Q: What does DD-PBE0 give for K₂PtSe₂ [Immm, No. 71] (shear strain of +1.5% between the [100] and [010] directions)?
A: The calculated minimum vertical band gap is 2.826 eV.

Task: estimate the mTASK result for LiTlZrF₆ [P312, No. 149] (using the LiTlTiF₆ cell parameters).
Answer: calculated minimum vertical band gap 7.181 eV